MgZnO2 (space group R-3m, No. 166) by PBE0@PBE -> calculated E_gap 4.88 eV; vs lab value: Mg0.5Zn0.5O (alloy): band gap 4.5 eV (film)
HfNiGe (space group F-43m, No. 216) by r2SCAN -> wavenumber of the lowest-lying optical phonon at the Brillouin zone centre (negative if imaginary) 198.9 cm⁻¹
TiZn2 (space group P6_3/mmc, No. 194), uniaxial strain ∥ [11-20]: -0.5% by PBE -> average Poisson strain 0.119 %
TiVSi4 (space group Amm2, No. 38), biaxially strained by +2.4% in the (010) plane, cell otherwise fixed by PBEsol -> density of states within about 0.2 eV of the Fermi energy 0.534 states/eV per atom, average in-plane normal stress (+ tensile, − compressive) 7.475 GPa
Cd4S3Se (space group P3m1, No. 156) by PET-MAD-S 1.6 (machine-learned potential) -> formation energy per atom -0.81 eV atom⁻¹
MoTa2VO8 (space group Cm, No. 8), ε_biax = -1% in the (001) plane by PET-OMat-S (machine-learned potential) -> energy difference ΔE with respect to the unstrained lattice 2.712 meV atom⁻¹, average in-plane normal stress (+ tensile, − compressive) -3.178 GPa
Sc2ReO5 (space group P4/n, No. 85) by PBEsol -> wavenumber of the lowest-lying optical phonon at the Brillouin zone centre (negative if imaginary) -62.44 cm⁻¹
HfO2 (space group P4_2/nmc, No. 137), external pressure of 15 GPa by PBE -> wavenumber of the lowest-lying optical phonon at the Brillouin zone centre (negative if imaginary) 114.9 cm⁻¹, one-third of the trace of the high-frequency dielectric tensor 5.092; vs lab value: HfO2 (phase not stated) at ambient pressure: electronic permittivity 4 (from refractive index squared)
W3Mo2 (space group I4/mmm, No. 139) by vdW-DF -> density of states within about 0.2 eV of the Fermi energy 0.530 states/eV per atom
Fe9CoPtPd (space group Pm, No. 6) by LDA (remark: doubtful: it includes the strain energy of another functional's geometry) -> formation energy per atom 0.07 eV atom⁻¹
Nb2CuAl (space group Pmmm, No. 47), ε_biax = +1% in the (001) plane by LAK -> density of states within about 0.2 eV of the Fermi energy 0.553 states/eV per atom, avg. Fermi velocity vF 4.114 10⁵ m/s
WVN2 (space group P4/mmm, No. 123), external pressure of 2.5 GPa by PET-OMat-S (machine-learned potential) -> atomic volume 9.6 Å^3/atom
AgAuO (space group Cmme), +1.6% uniaxial strain along [100] by PBEsol -> average electron effective mass 0.44 mₑ
GeSc3SbS7 (space group P3m1, No. 156) by rVV10 -> density 3.434 g/cm3, average nearest-neighbor distance ⟨dNN⟩ 2.607 Å, cell parameter a 3.812 Å, unit-cell parameter c 21.27 Å, mean Sc-site bond distance (CN = 6) 2.638 Å
ScNb3 (space group P2/m, No. 10) by PBEsol -> calculated E_gap 0.00 eV
Ge2Si (space group Pmn2_1, No. 31), uniaxial strain ∥ [001]: -1.5% by GFN1-xTB (tight binding) -> energy difference ΔE with respect to the unstrained lattice 1.212 meV atom⁻¹, uniaxial stress (+ tensile, − compressive) -1.084 GPa